DFT results

[PBEsol] H-covered Si(110) surface, band of the Ge-H stretch of GeH bonded to three Si (one mode per cell) at the reacting site before the step H* + H* → H2(g) (at two bonded surface atoms (Si-H and Ge-H)), slab model with a cell area of 1.3 nm² (remark: not checked against measurements): IIR per cell (E ⊥ surface) = 12 km/mol
[r2SCAN+rVV10] hydroxylated α-cristobalite SiO2(101) (single silanols, 4.9 OH/nm²), band of the O-H stretch of hydrogen-bonded OH bonded to Si (the higher in wavenumber of 2 such; one mode per cell) at the reacting site after the step O-H* + Hf(OMe)4 → O-Hf(OMe)3* + MeOH, slab model with a cell area of 1.6 nm² (remark: not checked against measurements; the product may have lower forms): IIR per cell (E ⊥ surface) = 320 km/mol